{"formula": "double perovskite NiMnSc₂O₆", "case": "transition: Curie", "xc": "HSE06 fit to orders, Monte Carlo", "Curie point from an HSE06 fit to magnetic orderings [K]": 13}
{"formula": "SrCu₃Mn₄O₁₂", "sg": "Im3̄, #204", "case": "transition: Curie", "xc": "HSE06 fit to orders, Monte Carlo", "Curie point from an HSE06 fit to magnetic orderings [K]": 155}
{"formula": "ZnCr₂Se₄", "sg": "Fd3̄m, #227", "case": "couplings: orders-hse06, transition: Curie, tesla: 5, scale: 1.44", "xc": "HSE06 fit to orders, Monte Carlo", "remark": "with the couplings times 1.44", "Curie point from an HSE06 fit to magnetic orderings [K]": 132}
{"formula": "Cr₆O₁₁", "sg": "P1̄, #2", "case": "transition: Curie", "xc": "HSE06 fit to orders, Monte Carlo", "Curie point from an HSE06 fit to magnetic orderings [K]": 199}
{"formula": "Pr₃CoO₆", "sg": "Cmc2₁, #36", "case": "transition: Curie", "xc": "HSE06 fit to orders, Monte Carlo", "Curie point from an HSE06 fit to magnetic orderings [K]": 11}